Calculated properties

Calculations on In₃NP₂ (space group #156) with optB86b-vdW yield a theoretical energy band gap of 0.00 eV. Calculations on Pd2InSb (space group Pmma) (-2% biaxial strain in the (010) plane) with DFT (PBE) yield a theoretical energy band gap of 0.00 eV. Calculations on LiF2H (space group R-3m) (-2% biaxial strain in the (0001) plane) with PBE0@PBE yield a theoretical energy band gap of 11.27 eV. Calculations on Ni₂NCl (space group #115) with WC yield a theoretical energy band gap of 0.00 eV. Calculations on ZrVC₂ (space group #166) (uniaxial [11-20] strain of -3.6%) with PW91 yield a theoretical energy band gap of 0.00 eV. With HSE06 hybrid DFT, we obtain for AuCo4InS8 (space group F-43m) (at 4 GPa) a theoretical energy band gap of 1.45 eV. With HSE06 hybrid DFT, we obtain for an ultrathin sheet of lead sulphide a theoretical energy band gap of 2.81 eV. Calculations on TiPS₃ (space group #148) (-1% isotropic strain within the (0001) plane) with DFT-LDA yield a theoretical energy band gap of 0.00 eV.